formula	system	method	remark	θ_max(C–Fe–Cl) [°]	bond angle ∠(Cl–Fe–Cl) [°]
gaseous FeCl2(CO)3⁺	sextet, cation of: tricarbonyldichloroiron	ωB97X-D3(BJ)	a ground state's spin is unsure	118	124